Simulation summary

Compound	Case	Method	Remark	E_seg at the most favorable segregation site, relative to a substitutional site in bulk Mo (negative if bound) [eV]
Cu at the Σ7 [-111] symmetric tilt boundary with a (321) boundary plane in bcc Mo	Γ = 1/0.93 atoms/nm²	r2SCAN meta-GGA	this method missed its lab check	-1.02